Relaxed structures from a DFT study of interstitial Cu at the Sb core of the 30° Shockley partial in GaSb (F-43m)

They can include metastable forms and reference structures, such as a clean host or a free molecule. Learned potentials proposed many of the starting structures, and made any amorphous part.

The defect in the dipole's cell (CuGa288Sb288, charge +1), relaxed in r2SCAN:
577
Lattice="23.1983 -21.2788 1.0439 21.9976 21.2788 -0.9209 0 0 17.3492" pbc="T T T"
Sb 13.518 10.184 -0.387
Ga 31.075 11.059 -0.313
Sb 18.609 6.64 -0.197
Sb 26.131 6.622 -0.164
Ga 21.122 7.514 -0.162
Ga 28.626 7.5 -0.223
Sb 21.089 10.168 -0.176
Sb 28.592 10.152 -0.227
Ga 23.596 11.047 -0.171
Ga 16.046 11.056 -0.249
Sb 16.071 13.719 -0.219
Ga 26.094 14.587 -0.165
Sb 23.712 3.083 -0.077
Ga 18.681 3.989 -0.123
Ga 26.206 3.97 -0.106
Sb 23.594 13.704 -0.133
Ga 18.595 14.596 -0.144
Sb 26.12 17.246 -0.085
Sb 18.658 17.254 -0.055
Ga 21.18 18.153 -0.026
Sb 14.026 -0.474 0.127
Ga 16.476 0.449 0.058
Ga 23.833 0.431 0.053
Ga 14.042 -3.14 0.31
Ga 29.066 -3.096 0.264
Sb 31.691 -7.499 0.433
Sb 34.228 -3.877 0.433
Ga 11.607 -6.835 0.502
Ga 34.21 -6.562 0.535
Sb 11.629 -4.214 0.502
Sb 9.076 -7.586 0.64
Ga 6.611 -3.137 0.769
Ga 36.774 -3.037 0.929
Sb 6.662 -0.45 0.916
Ga 4.216 0.48 1.046
Sb 44.597 -0.459 1.182
Ga 42.121 0.446 1.246
Sb 4.544 3.124 1.296
Ga 7.08 4.011 1.312
Sb 36.935 -0.392 1.406
Sb 7.164 6.665 1.467
Ga 37.317 4.054 1.621
Sb 37.354 6.692 1.657
Ga 9.701 7.508 1.672
Sb 12.376 3.073 1.78
Sb 34.832 3.218 1.824
Ga 32.362 7.56 1.797
Sb 32.342 10.2 1.826
Ga 12.256 11.1 1.753
Sb 10.386 -0.778 1.925
Sb 14.808 6.635 1.864
Sb 29.888 6.633 1.936
Sb 17.311 10.175 1.935
Ga 14.943 3.98 1.98
Ga 29.95 3.977 2.004
Sb 22.377 6.624 2.016
Ga 17.335 7.516 1.957
Ga 24.879 7.502 2.006
Sb 24.842 10.155 1.994
Ga 27.34 11.029 1.95
Ga 19.829 11.052 1.99
Sb 19.841 13.71 2.029
Sb 27.325 13.681 1.985
Ga 22.352 14.595 2.047
Sb 32.52 -0.437 2.131
Sb 19.948 3.091 2.068
Sb 27.466 3.087 2.066
Ga 22.451 3.972 2.078
Sb 22.401 17.252 2.135
Ga 24.907 18.151 2.113
Sb 25.134 -0.455 2.211
Ga 20.104 0.443 2.243
Ga 27.626 0.434 2.168
Ga 22.763 -17.264 2.348
Sb 17.615 -0.452 2.289
Ga 12.757 0.405 2.261
Sb 20.262 -18.167 2.382
Sb 22.829 -14.61 2.429
Ga 25.336 -13.72 2.437
Ga 22.83 -6.64 2.44
Sb 22.772 -3.987 2.371
Ga 17.761 -3.106 2.396
Ga 25.274 -3.106 2.375
Ga 17.847 -13.709 2.494
Sb 17.853 -11.059 2.52
Sb 25.365 -11.064 2.472
Ga 20.35 -10.177 2.473
Ga 27.879 -10.184 2.518
Sb 20.33 -7.524 2.456
Sb 27.876 -7.526 2.493
Ga 15.316 -6.666 2.536
Sb 15.278 -4.01 2.483
Sb 30.353 -3.979 2.477
Ga 32.863 -3.053 2.53
Ga 30.391 -6.638 2.575
Sb 32.939 -11.092 2.683
Ga 12.849 -10.226 2.66
Sb 12.836 -7.581 2.694
Sb 35.477 -7.5 2.739
Ga 10.329 -3.375 2.651
Ga 34.81 0.705 2.66
Ga 7.819 -6.734 2.828
Cu 10.347 1.646 2.83
Sb 7.816 -4.087 2.896
Ga 38.011 -6.653 2.982
Ga 8.057 0.463 2.998
Sb 38.065 -3.992 3.07
Ga 40.614 -3.127 3.167
Sb 3.053 -0.459 3.22
Ga 0.577 0.456 3.285
Sb 40.89 -0.473 3.4
Ga 38.423 0.393 3.502
Sb 8.338 3.149 3.535
Sb 38.539 3.084 3.732
Ga 36.111 7.557 3.845
Ga 11.033 3.917 3.949
Sb 10.986 6.593 3.882
Ga 33.627 4.169 3.985
Sb 33.59 6.776 3.979
Ga 13.52 7.501 4.01
Sb 13.516 10.18 3.951
Ga 31.094 11.048 4.021
Sb 18.603 6.633 4.144
Ga 28.637 7.514 4.111
Sb 28.598 10.165 4.109
Ga 16.041 11.061 4.092
Sb 16.06 13.727 4.123
Sb 16.174 3.081 4.193
Sb 31.21 3.09 4.157
Ga 18.688 3.979 4.221
Ga 26.208 3.969 4.229
Sb 26.143 6.623 4.171
Ga 21.117 7.511 4.177
Sb 21.089 10.167 4.16
Ga 23.597 11.049 4.167
Sb 23.604 13.707 4.203
Ga 18.585 14.596 4.201
Ga 26.108 14.592 4.174
Ga 31.278 0.408 4.311
Sb 23.717 3.087 4.257
Sb 18.639 17.254 4.296
Sb 26.152 17.254 4.251
Ga 21.158 18.151 4.318
Sb 21.398 -0.451 4.397
Sb 28.808 -0.456 4.392
Ga 16.306 0.434 4.432
Ga 23.884 0.436 4.373
Sb 23.996 -18.16 4.511
Ga 26.514 -17.252 4.526
Ga 21.513 -3.103 4.53
Ga 19.02 -17.272 4.569
Sb 19.081 -14.614 4.643
Sb 26.586 -14.599 4.613
Ga 21.579 -13.723 4.606
Sb 21.597 -11.066 4.638
Ga 24.102 -10.181 4.637
Sb 24.088 -7.526 4.618
Ga 19.078 -6.646 4.627
Ga 26.598 -6.649 4.646
Sb 19.022 -3.993 4.563
Sb 26.544 -3.995 4.567
Ga 14.024 -3.131 4.648
Ga 29.051 -3.1 4.608
Sb 13.799 -0.479 4.557
Ga 29.107 -13.721 4.677
Sb 29.154 -11.058 4.702
Ga 16.605 -10.184 4.7
Sb 16.584 -7.534 4.691
Sb 14.12 -11.088 4.795
Ga 31.679 -10.176 4.825
Sb 31.697 -7.5 4.769
Sb 34.247 -3.88 4.767
Ga 11.551 -6.671 4.854
Ga 34.219 -6.564 4.868
Sb 11.541 -3.995 4.894
Sb 9.072 -7.581 4.98
Ga 6.663 -3.144 5.115
Ga 36.817 -3.08 5.244
Sb 6.92 -0.473 5.228
Ga 34.9 0.699 5.173
Ga 4.413 0.452 5.34
Sb 44.511 -0.459 5.553
Ga 42.032 0.449 5.633
Sb 4.581 3.111 5.635
Sb 37.183 -0.463 5.688
Ga 7.106 4.005 5.794
Sb 7.185 6.662 5.807
Ga 37.344 4.059 5.916
Sb 37.363 6.696 5.99
Ga 9.721 7.502 6.029
Sb 34.875 3.197 6.074
Ga 12.257 11.103 6.092
Sb 12.335 3.023 6.202
Sb 14.803 6.624 6.211
Ga 32.354 7.571 6.182
Sb 32.34 10.207 6.186
Ga 14.861 3.961 6.311
Ga 29.94 3.982 6.303
Sb 29.881 6.637 6.275
Ga 17.328 7.511 6.296
Ga 24.882 7.502 6.338
Sb 17.31 10.171 6.269
Sb 24.842 10.154 6.33
Ga 19.829 11.047 6.326
Ga 27.341 11.029 6.29
Sb 27.325 13.679 6.33
Sb 32.748 -0.379 6.412
Sb 19.958 3.092 6.409
Sb 27.458 3.087 6.406
Ga 22.457 3.973 6.417
Sb 22.38 6.625 6.351
Sb 19.845 13.705 6.361
Ga 22.355 14.594 6.379
Ga 24.914 18.156 6.439
Ga 20.132 0.443 6.539
Sb 22.409 17.251 6.462
Sb 17.652 -0.459 6.565
Sb 25.098 -0.458 6.577
Ga 27.576 0.434 6.551
Sb 20.245 -18.165 6.724
Ga 22.751 -17.262 6.691
Sb 22.768 -3.989 6.714
Ga 17.764 -3.111 6.723
Ga 25.269 -3.108 6.715
Sb 22.823 -14.607 6.769
Ga 17.854 -13.706 6.826
Ga 25.33 -13.712 6.782
Sb 25.366 -11.056 6.81
Ga 20.351 -10.175 6.813
Sb 20.327 -7.523 6.8
Sb 27.886 -7.515 6.828
Ga 22.827 -6.642 6.782
Sb 15.283 -4.014 6.808
Sb 30.377 -3.957 6.808
Ga 12.568 0.414 6.773
Sb 17.854 -11.057 6.861
Ga 27.882 -10.175 6.858
Ga 15.323 -6.669 6.862
Ga 30.405 -6.621 6.908
Ga 32.892 -3.014 6.851
Sb 32.944 -11.097 7.018
Ga 12.85 -10.232 6.964
Sb 12.843 -7.592 6.965
Sb 35.472 -7.498 7.081
Ga 7.818 -6.732 7.173
Ga 10.302 -3.265 7.157
Ga 38.003 -6.648 7.334
Sb 7.815 -4.091 7.267
Sb 38.045 -3.985 7.438
Ga 40.588 -3.115 7.518
Sb 3.106 -0.453 7.483
Ga 7.944 0.476 7.515
Ga 0.628 0.457 7.562
Sb 10.293 -0.672 7.761
Sb 40.767 -0.452 7.795
Ga 38.28 0.483 7.941
Sb 8.408 3.081 7.921
Sb 38.51 3.142 8.084
Sb 10.988 6.59 8.237
Ga 36.109 7.56 8.18
Ga 10.988 3.909 8.28
Ga 33.642 4.006 8.296
Sb 33.626 6.663 8.304
Ga 13.514 7.511 8.348
Sb 13.519 10.186 8.288
Sb 28.593 10.153 8.448
Ga 16.046 11.057 8.427
Ga 31.075 11.061 8.362
Sb 16.179 3.088 8.508
Sb 31.176 3.119 8.483
Sb 18.61 6.64 8.48
Sb 26.132 6.622 8.511
Ga 21.122 7.513 8.513
Ga 28.626 7.501 8.452
Sb 21.088 10.168 8.499
Ga 23.595 11.046 8.504
Sb 16.071 13.72 8.456
Sb 23.592 13.702 8.542
Ga 18.595 14.597 8.531
Ga 26.092 14.585 8.511
Ga 31.407 0.476 8.554
Sb 23.713 3.084 8.599
Ga 18.682 3.988 8.554
Ga 26.206 3.97 8.57
Sb 26.117 17.241 8.592
Sb 18.657 17.254 8.619
Ga 21.178 18.154 8.649
Sb 21.344 -0.451 8.748
Sb 28.914 -0.447 8.689
Ga 16.469 0.45 8.736
Ga 23.834 0.432 8.727
Sb 24.004 -18.16 8.839
Sb 14.027 -0.484 8.827
Ga 19.016 -17.267 8.915
Ga 26.52 -17.257 8.857
Sb 26.594 -14.602 8.942
Ga 21.576 -13.721 8.947
Sb 19.008 -3.991 8.905
Sb 26.555 -3.985 8.902
Ga 21.501 -3.103 8.869
Ga 29.066 -3.095 8.938
Sb 19.076 -14.61 8.984
Ga 29.116 -13.724 9.017
Sb 21.601 -11.065 8.976
Sb 29.154 -11.06 9.038
Ga 16.593 -10.188 9.039
Ga 24.105 -10.178 8.976
Sb 16.569 -7.535 9.032
Sb 24.095 -7.522 8.955
Ga 19.063 -6.645 8.967
Ga 26.606 -6.641 8.98
Ga 14.04 -3.148 8.983
Sb 14.097 -11.07 9.134
Sb 31.692 -7.501 9.106
Sb 34.228 -3.876 9.107
Ga 31.68 -10.178 9.16
Ga 11.61 -6.834 9.179
Ga 34.21 -6.561 9.209
Sb 11.632 -4.219 9.191
Sb 9.079 -7.585 9.317
Ga 6.604 -3.135 9.453
Ga 36.774 -3.036 9.603
Sb 6.646 -0.456 9.615
Ga 4.211 0.482 9.723
Sb 44.596 -0.459 9.855
Ga 42.12 0.446 9.92
Sb 4.561 3.123 9.981
Sb 36.936 -0.391 10.08
Ga 7.111 3.998 10.063
Sb 7.176 6.657 10.153
Ga 37.316 4.054 10.296
Sb 37.354 6.692 10.332
Ga 9.712 7.51 10.365
Ga 12.256 11.103 10.428
Sb 12.368 3.048 10.506
Sb 34.832 3.218 10.499
Sb 14.816 6.64 10.539
Ga 32.362 7.561 10.472
Sb 32.342 10.2 10.501
Ga 14.874 3.983 10.631
Sb 29.888 6.633 10.611
Ga 17.335 7.522 10.632
Sb 17.314 10.179 10.61
Ga 27.342 11.034 10.625
Sb 10.371 -0.675 10.686
Sb 19.948 3.092 10.745
Sb 27.466 3.087 10.741
Ga 29.95 3.977 10.679
Sb 22.377 6.625 10.691
Ga 24.879 7.503 10.68
Sb 24.844 10.157 10.669
Ga 19.831 11.055 10.665
Sb 19.841 13.712 10.703
Sb 27.331 13.685 10.659
Ga 22.351 14.596 10.722
Sb 32.521 -0.437 10.806
Ga 27.626 0.434 10.842
Ga 22.45 3.973 10.754
Sb 22.4 17.252 10.81
Ga 24.905 18.15 10.787
Sb 25.134 -0.454 10.886
Ga 12.738 0.44 10.934
Ga 20.105 0.444 10.917
Ga 22.76 -17.263 11.023
Sb 22.772 -3.987 11.046
Ga 25.274 -3.105 11.049
Sb 17.619 -0.451 10.963
Sb 20.259 -18.167 11.055
Sb 22.828 -14.609 11.103
Ga 25.336 -13.72 11.116
Sb 25.365 -11.063 11.146
Ga 20.349 -10.176 11.147
Sb 20.329 -7.524 11.132
Ga 22.83 -6.64 11.115
Ga 17.759 -3.104 11.072
Ga 17.846 -13.708 11.168
Sb 17.852 -11.059 11.196
Ga 27.878 -10.181 11.194
Sb 27.875 -7.523 11.167
Ga 15.316 -6.665 11.212
Ga 30.391 -6.637 11.248
Sb 15.278 -4.011 11.159
Sb 30.353 -3.978 11.15
Ga 32.863 -3.053 11.204
Ga 12.85 -10.227 11.335
Ga 10.336 -3.266 11.293
Ga 34.811 0.706 11.334
Sb 32.941 -11.091 11.358
Sb 12.838 -7.585 11.368
Sb 35.478 -7.498 11.414
Ga 7.825 -6.718 11.502
Sb 7.842 -4.074 11.564
Ga 38.011 -6.652 11.657
Sb 38.065 -3.991 11.745
Ga 8.113 0.454 11.666
Ga 40.614 -3.126 11.842
Sb 3.046 -0.46 11.893
Ga 0.573 0.456 11.96
Sb 40.891 -0.472 12.075
Ga 38.424 0.392 12.177
Sb 8.431 3.07 12.205
Sb 38.538 3.084 12.407
Ga 36.111 7.557 12.521
Ga 10.994 3.896 12.585
Sb 10.995 6.583 12.562
Sb 13.519 10.186 12.625
Ga 33.627 4.169 12.66
Sb 33.59 6.776 12.654
Ga 13.516 7.509 12.677
Ga 31.094 11.049 12.695
Sb 16.158 3.092 12.84
Sb 31.211 3.09 12.832
Sb 18.603 6.633 12.817
Sb 26.143 6.624 12.845
Ga 28.637 7.514 12.785
Sb 21.089 10.167 12.835
Sb 28.599 10.165 12.783
Ga 23.597 11.048 12.841
Ga 16.043 11.065 12.765
Sb 16.061 13.73 12.798
Ga 26.107 14.591 12.845
Sb 23.716 3.087 12.933
Ga 18.674 3.978 12.893
Ga 26.208 3.969 12.905
Ga 21.116 7.511 12.851
Sb 23.604 13.706 12.877
Ga 18.586 14.598 12.876
Sb 26.154 17.252 12.923
Ga 23.884 0.436 13.048
Ga 31.279 0.408 12.985
Sb 18.639 17.255 12.971
Ga 21.158 18.152 12.993
Sb 21.398 -0.45 13.072
Sb 28.808 -0.456 13.066
Ga 16.307 0.448 13.101
Sb 23.993 -18.16 13.184
Ga 19.018 -17.272 13.243
Ga 26.511 -17.256 13.198
Sb 19.021 -3.993 13.238
Sb 26.544 -3.993 13.241
Ga 21.512 -3.102 13.205
Sb 13.808 -0.479 13.207
Sb 19.081 -14.614 13.317
Sb 26.589 -14.6 13.286
Ga 21.578 -13.722 13.281
Sb 21.597 -11.066 13.313
Ga 24.101 -10.18 13.311
Sb 24.087 -7.525 13.293
Ga 19.077 -6.646 13.302
Ga 26.597 -6.647 13.32
Ga 14.015 -3.13 13.321
Ga 29.051 -3.1 13.282
Ga 29.11 -13.716 13.351
Sb 29.153 -11.054 13.375
Ga 16.604 -10.182 13.376
Sb 16.584 -7.533 13.367
Sb 31.697 -7.496 13.442
Sb 34.247 -3.879 13.442
Sb 14.119 -11.088 13.471
Ga 31.678 -10.171 13.496
Ga 11.549 -6.662 13.521
Ga 34.219 -6.563 13.543
Sb 11.529 -3.991 13.531
Sb 9.073 -7.58 13.652
Ga 6.664 -3.145 13.776
Ga 34.9 0.699 13.848
Ga 36.817 -3.08 13.919
Sb 6.909 -0.477 13.877
Ga 4.409 0.456 14.009
Sb 44.511 -0.459 14.229
Ga 42.032 0.448 14.309
Sb 4.585 3.113 14.302
Sb 37.184 -0.463 14.363
Ga 7.121 3.992 14.352
Sb 7.185 6.654 14.472
Ga 37.344 4.059 14.592
Sb 34.875 3.197 14.748
Sb 37.363 6.696 14.666
Ga 9.714 7.514 14.682
Sb 12.326 3.036 14.845
Ga 12.256 11.103 14.764
Sb 14.804 6.627 14.877
Sb 29.881 6.637 14.95
Ga 32.354 7.571 14.857
Sb 17.311 10.172 14.943
Sb 32.34 10.208 14.86
Ga 14.851 3.965 14.966
Ga 29.941 3.982 14.978
Sb 22.38 6.625 15.025
Ga 17.328 7.513 14.968
Ga 24.882 7.502 15.013
Sb 24.842 10.155 15.005
Ga 19.83 11.048 15
Ga 27.341 11.029 14.964
Sb 19.846 13.706 15.036
Sb 27.325 13.68 15.003
Sb 32.749 -0.379 15.087
Sb 19.952 3.092 15.079
Sb 27.458 3.087 15.081
Ga 22.453 3.973 15.091
Ga 22.356 14.594 15.053
Sb 22.41 17.252 15.136
Ga 24.916 18.155 15.109
Sb 17.652 -0.456 15.232
Ga 20.132 0.444 15.214
Ga 27.576 0.433 15.225
Sb 25.098 -0.458 15.253
Sb 20.243 -18.165 15.398
Ga 22.748 -17.262 15.362
Sb 22.822 -14.607 15.442
Sb 22.768 -3.989 15.388
Ga 17.761 -3.109 15.396
Ga 25.269 -3.108 15.39
Ga 12.584 0.434 15.408
Ga 17.854 -13.706 15.501
Ga 25.329 -13.712 15.451
Sb 17.854 -11.057 15.535
Sb 25.366 -11.055 15.483
Ga 20.351 -10.175 15.488
Ga 27.881 -10.171 15.53
Sb 20.327 -7.523 15.475
Sb 27.885 -7.512 15.502
Ga 15.321 -6.666 15.538
Ga 22.827 -6.642 15.456
Sb 15.278 -4.01 15.48
Sb 30.377 -3.956 15.482
Ga 32.892 -3.014 15.526
Ga 12.85 -10.227 15.638
Sb 12.84 -7.585 15.634
Ga 30.405 -6.62 15.582
Sb 32.941 -11.089 15.691
Sb 35.473 -7.498 15.756
Ga 7.818 -6.733 15.844
Ga 10.304 -3.271 15.8
Sb 7.816 -4.09 15.931
Ga 38.003 -6.648 16.009
Sb 38.045 -3.985 16.113
Ga 40.589 -3.115 16.193
Sb 3.109 -0.453 16.155
Ga 0.63 0.456 16.239
Ga 7.944 0.483 16.154
Sb 10.303 -0.665 16.36
Sb 40.767 -0.452 16.471
Sb 8.388 3.095 16.538
Ga 38.28 0.483 16.617
Sb 38.51 3.142 16.759
Ga 10.956 3.926 16.901
Sb 10.981 6.602 16.894
Ga 36.109 7.561 16.855
Ga 33.642 4.006 16.971
Sb 33.626 6.663 16.978
Ga 13.512 7.508 17.012
Ga 31.407 0.476 17.229
Sb 16.174 3.085 17.167
Sb 31.176 3.119 17.157
Sb 21.343 -0.451 17.423
Sb 28.914 -0.447 17.364
Sb 24.001 -18.16 17.51
Ga 26.514 -17.257 17.514
Ga 21.5 -3.103 17.543
Ga 19.017 -17.268 17.59
Sb 26.591 -14.602 17.612
Ga 21.576 -13.722 17.621
Ga 24.106 -10.178 17.65
Sb 24.096 -7.522 17.63
Ga 19.063 -6.644 17.641
Sb 19.007 -3.99 17.576
Sb 26.555 -3.985 17.577
Sb 19.077 -14.61 17.659
Ga 29.112 -13.721 17.672
Sb 21.601 -11.065 17.651
Sb 29.153 -11.058 17.708
Ga 16.593 -10.188 17.713
Sb 16.568 -7.535 17.706
Ga 26.606 -6.641 17.656
Sb 14.096 -11.068 17.807
Ga 31.677 -10.176 17.832
